Simulation summary

compound; space group; theory; result
Ca-Zn-In compound Ca3Zn2In; Cmmm, orthorhombic; r2SCAN meta-GGA; "nearest neighbours (Ca–Zn) 3.17 Å; nearest neighbours (Ca–In) 3.22 Å"
V4W5Mo2; C2/m; r2SCAN meta-GGA; "elastic constant (C44) 115 GPa; elastic constant (C55) 118 GPa; elastic constant (C66) 107 GPa; elastic constant (C15) 21.7 GPa; elastic constant (C25) -27.0 GPa; elastic constant (C35) 5.6 GPa"
cesium potassium plutonium oxide (Cs4KPu3O12); I4/m, tetragonal; r2SCAN+U; "field gradient Vzz (Cs) 11.0 ×10²¹ V/m²; field gradient's asymmetry (Cs) 0.20; quadrupole coupling size (Cs) 0.915 MHz; highest NQR line (Cs) 0.195 MHz; field gradient Vzz (K) -0.72 ×10²¹ V/m²; field gradient's asymmetry (K) 0.00"
Co-Zn compound CoZn6; Fm-3m, cubic; r2SCAN + SOC; spin magnetisation 0.12 T